{"formula": "C4 Si3 Ti1", "sg": "Amm2", "xc": "GGA-PBEsol", "shear modulus (Hill average) [GPa]": 113.4, "Young's modulus (Hill average) [GPa]": 286.9, "Poisson's ratio (Hill average)": 0.265, "longitudinal speed of sound in a polycrystal [km/s]": 10.20, "transverse speed of sound in a polycrystal [km/s]": 5.767}
{"formula": "Li3 S1 Se3 Ta1", "sg": "Cm", "xc": "PET-OMAD-S (machine-learned potential)", "shear modulus (Hill average) [GPa]": 6.50, "Young's modulus (Hill average) [GPa]": 18.03, "Poisson's ratio (Hill average)": 0.387, "longitudinal speed of sound in a polycrystal [km/s]": 2.923, "transverse speed of sound in a polycrystal [km/s]": 1.256, "elastic Debye temperature [K]": 147.1}
{"formula": "Cu2CdTiS2Se2", "sg": "Fmm2", "xc": "GGA-PBEsol", "shear modulus (Hill average) [GPa]": 16.45, "Young's modulus (Hill average) [GPa]": 46.01, "Poisson's ratio (Hill average)": 0.398, "longitudinal speed of sound in a polycrystal [km/s]": 4.394, "transverse speed of sound in a polycrystal [km/s]": 1.807}
{"formula": "In2GaAlSb4 (indium gallium aluminum antimonide)", "sg": "R3m", "xc": "SevenNet-l3i5 (machine-learned potential)", "shear modulus (Hill average) [GPa]": 14.63, "Young's modulus (Hill average) [GPa]": 38.62, "elastic constant C11 [GPa]": 59.70, "elastic constant C12 [GPa]": 27.27, "elastic constant C13 [GPa]": 22.86, "elastic constant C33 [GPa]": 56.32}
{"formula": "Pb3Ge5", "sg": "Pmm2", "xc": "SevenNet-l3i5 (machine-learned potential)", "shear modulus (Hill average) [GPa]": 10.26, "Young's modulus (Hill average) [GPa]": 28.76, "Poisson's ratio (Hill average)": 0.401, "longitudinal speed of sound in a polycrystal [km/s]": 3.045, "transverse speed of sound in a polycrystal [km/s]": 1.236, "elastic Debye temperature [K]": 133.4}
{"formula": "Ag6BiSb", "sg": "Pmm2", "xc": "MACE-MPA-0 (machine-learned potential)", "shear modulus (Hill average) [GPa]": 14.56, "Young's modulus (Hill average) [GPa]": 40.75, "highest zone-centre vibration of the computed cell [cm⁻¹]": 118.2, "energy of mixing from Ag3Sb and Ag3Bi in the Pmmn structure [meV/atom]": 6.508, "Poisson's ratio (Hill average)": 0.399, "longitudinal speed of sound in a polycrystal [km/s]": 2.974}
{"formula": "ScGa2AlN4 (scandium gallium aluminum nitride)", "sg": "P2/m", "xc": "PET-OMAD-S (machine-learned potential)", "shear modulus (Hill average) [GPa]": 126.4, "Young's modulus (Hill average) [GPa]": 317.1, "Poisson's ratio (Hill average)": 0.254, "longitudinal speed of sound in a polycrystal [km/s]": 8.157, "transverse speed of sound in a polycrystal [km/s]": 4.682, "elastic Debye temperature [K]": 727.9}
{"formula": "ZnAl6SnN8 (zinc aluminum tin nitride)", "sg": "P-42m", "xc": "GGA-PBEsol", "shear modulus (Hill average) [GPa]": 100.2, "Young's modulus (Hill average) [GPa]": 254.8, "elastic constant C11 [GPa]": 268.8, "elastic constant C12 [GPa]": 147.7, "elastic constant C13 [GPa]": 148.1}